Computed values

non-polar orthorhombic (Pbcn) HfO2 with Al on 12.5% of the cation sites and compensating vacancies on 3.12% of the O sites, with the dopants filling adjacent cation planes in turn, normal to the polar phase's b axis, relaxed lattice, Hf$_{28}$Al$_4$O$_{62}$ simulation cell by DFT-PBEsol (remark: not checked against measurements) → energy above the polar orthorhombic phase (Pca2_1) 61.1 meV per formula unit
the reaction SiClN(C(CH3)(NCH(CH3)2))(CH(CH3)2)* → SiN(C(CH3)(NCH(CH3)2))(CH(CH3)2)* + Cl* on Si-terminated NiSi2(111) by optB88-vdW//rev-vdW-DF2 (remark: the same calculation in rev-vdW-DF2 missed its lab check) → forward activation barrier from the adsorbed reactant 0.60 eV
amorphous In-Ga-Zn oxide (In:Ga:Zn = 2:1:1), In atom (with a share of the trapped electrons; neighbours O at 2.07, 2.10 and 2.11 Å; nearest metal In at 2.86 Å; 4.0 Å from the defect) at an O vacancy holding one H (charge -1; as H on metal; the missing O was bonded to 1 In and 2 Ga; nearest metals Ga at 1.9 Å, In at 2.0 Å, Ga at 2.7 Å, Zn at 3.1 Å and Zn at 3.3 Å) by DFT-r2SCAN (remark: a learned potential made the glass; it may ionize in a larger cell; metals trap two of the electrons, and in HSE06 such forms are almost never as stable as charge +1) → change in s-orbital occupation in the atomic sphere relative to the same atom in the defect-free structure 0.13
bare NiAl(110), F atom (bonded to Si, and to Al of the surface) of intact adsorbed SiMe3F, coverage 1.08 per nm² by r2SCAN ΔSCF on r2SCAN+rVV10 geometries (remark: its lab check passed, but had no case like this; the hole is probably overscreened in this small cell) → binding energy of the F 1s photoemission line (zero at the Fermi level, calibrated using one measured line) 686.94 eV